Cl diffusion along the Σ9 (221)[1-10] symmetric tilt grain boundary in fcc Ir
functional: RPBE
remark: the same calculation in r2SCAN missed its lab check
migration barrier of the pair of substitutional Cl and a vacancy on Ir sites (along [1-10]): 2.01 eV
migration barrier of the pair of substitutional Cl and a vacancy on Ir sites (along [11-4]): 2.32 eV
migration barrier of the Cl interstitial or interstitialcy (along [1-10]): 0.45 eV
migration barrier of the Cl interstitial or interstitialcy (along [11-4]): 2.27 eV